Computed values

(10-10)-oriented PdCo2 surface (P-62m), film 3.9 angstroms in thickness / HSE06 (remark: doubtful: the cells may be in different spin or electronic states, so their differences needn't come from the stated change) / density of states within about 0.2 eV of the Fermi level 0.289 states/eV per atom / spin polarisation near the Fermi level -21.66 % / largest spin moment on one atom 2.255 μB
(0 1 0)-oriented MoW2Ta surface (Imm2), film 11.2 angstroms in thickness / PBEsol / density of states within about 0.2 eV of the Fermi level 0.641 states/eV per atom
YNbSi (I4/mmm), (100) surface, 5.9 Å film / vdW-DF2 / density of states within about 0.2 eV of the Fermi level 1.154 states/eV per atom
(0 0 1)-oriented Pt3NbTi2 surface (Imma), film 5.9 angstroms in thickness / PBEsol / density of states within about 0.2 eV of the Fermi level 1.055 states/eV per atom / largest spin moment on one atom 0.000 μB
(1 1 0)-oriented Nb2HfCN2 surface (I4mm), film 8.9 angstroms in thickness / rev-vdW-DF2 / density of states within about 0.2 eV of the Fermi level 0.379 states/eV per atom
(0 1 0)-oriented Ga2NiSc surface (Cmcm), film 4.7 angstroms in thickness / PBEsol (remark: doubtful) / density of states within about 0.2 eV of the Fermi level 0.824 states/eV per atom
Au5Ag4Al (P4/mmm), (110) surface, 6.2 Å film / LDA / density of states within about 0.2 eV of the Fermi level 0.315 states/eV per atom
(1 1 0)-oriented Al3CuAg4 surface (P2/m), film 9.8 angstroms in thickness / HSEsol / density of states within about 0.2 eV of the Fermi level 0.242 states/eV per atom
(11-20)-oriented ordered In0.5Ga0.5P0.25Sb0.75 surface (R-3m), film 4.0 angstroms in thickness / PBEsol / density of states within about 0.2 eV of the Fermi level 0.229 states/eV per atom
(0 1 0)-oriented Ti4CN3 surface (P2/c), film 12.0 angstroms in thickness / HSEsol / density of states within about 0.2 eV of the Fermi level 0.274 states/eV per atom
(0 0 1)-oriented In6Zr5Y surface (Immm), film 20.0 angstroms in thickness / LDA / density of states within about 0.2 eV of the Fermi level 0.864 states/eV per atom
(11-20)-oriented SnPd4Sc2Mg surface (R-3m), film 6.8 angstroms in thickness / r2SCAN / density of states within about 0.2 eV of the Fermi level 0.493 states/eV per atom